Simulation summary

r2SCAN gives a neutral Pt vacancy defect (v_Pt) in YPt₈ in I4/mmm, tetragonal (under platinum-rich conditions) a defect formation energy of 0.6 eV. r2SCAN gives interstitial He (Heᵢ) in MgTi₆C₃O₆ in P-31m, trigonal a binding energy of one added He atom of -0.61 eV, a volume that one added He atom takes up of 4.2 Å³ and a change of the cell's net moment with one He atom added of 0.00 μB. r2SCAN predicts that tungsten dioxide in Pbcn, orthorhombic has an energy of formation of -2.1 eV per atom. Measurements on WO2 (P21/c) find a formation enthalpy of -590 kJ/mol, or -2.04 eV/atom (298 K). HSE06 predicts that InIrS₃ in R3m, rhombohedral has a calculated least direct gap of 2.06 eV and a calculated band gap with spin-orbit coupling of 1.65 eV. r2SCAN gives Ta₄CN₃ in P6₃/mmc, hexagonal a density of 14.83 g/cm³, an energy above competing phases of 77 meV/atom, a cohesive energy of 7.84 eV/atom and a states at Fermi level of 0.24 per eV per atom. r2SCAN+rVV10 predicts that Nb2PdSe6 in P21/c has a shear modulus of 12 GPa and a Young's modulus of 33 GPa. r2SCAN gives IrIn₃ in Cmcm, orthorhombic a bulk modulus of 102 GPa. r2SCAN gives RaBa3O4 in Pm-3m a net moment of 0.0 μB per atom. r2SCAN+rVV10 gives Mg₂In₂Se₅ in Pm, monoclinic a net moment of 0.0 μB per atom. r2SCAN+rVV10 gives ZnIn₂SiP₄ in I-4, tetragonal a bulk modulus of 82 GPa. r2SCAN gives Sc2Mo6N9 in P63/mcm a net moment of 0.0 μB per atom. r2SCAN gives Ra2FeCu3As4 in P42/mcm a volume of 22 Å³ per atom. HSE06 gives Cu₄Mg₄NiO₉ in C2/m, monoclinic a lead of parallel spins over the best other order of -70 meV per magnetic atom. r2SCAN predicts that a (102)-oriented Ca₂HgGa surface in Pmc2₁, orthorhombic (remark: on the CaGa side of (102), N next to Ca, H to Ca and Ga) has a barrier to splitting gaseous NH3 in r2SCAN of 0.16 eV, a barrier to splitting adsorbed NH3 in r2SCAN of 1.00 eV, a transition-state energy for splitting NH3 in r2SCAN of 0.16 eV and an energy of NH3's fragments side by side in r2SCAN of -1.05 eV. r2SCAN predicts that Ni3Sn8 in P4/mmm has a net moment of 0.0 μB per atom. r2SCAN gives MgSi16O32 in P2/m a volume of 17 Å³ per atom. r2SCAN gives Ta₃Ru₈Al₅ in Pm-3m, cubic a shear modulus of 134 GPa and a Young's modulus of 341 GPa. r2SCAN gives CoTaN₂ in R-3m, rhombohedral a largest atomic moment of 1.88 μB, a magnetisation of 0.48 T, a size of the spin polarisation at Fermi level of 62 % and a lead of parallel spins over the best other order of 21 meV per magnetic atom. r2SCAN predicts that the (001) surface of CoSc5S4 in I4/m has an adsorption energy of whole NH3 in r2SCAN of -0.99 eV. r2SCAN+rVV10 gives a (001)-oriented RbSiF₅ surface in Cm, monoclinic a surface energy of 0.0 J/m². r2SCAN+rVV10 predicts that a (12-32)-oriented Na₃(OH)Te surface in R3m, rhombohedral has a surface energy of 0.5 J/m². r2SCAN predicts that CuAlSn2P4 in I-4 has a shear modulus of 46 GPa and a Young's modulus of 115 GPa. r2SCAN predicts that KLa₃Hf₄Sb₂Te₂O₂₄ in P-3, trigonal has a net moment of 0.0 μB per atom. r2SCAN gives YNi4Zn in Cmmm a volume of 14 Å³ per atom.